DFT results

At the HSE06 level, AcCoO6Os (P312, No. 149) shows a calculated bandgap of 1.09 eV.
At the r²SCAN+rVV10 level, Ag6Cl12Ti (R-3, No. 148) shows an electronic DOS at the Fermi energy of 0.48 per eV per atom.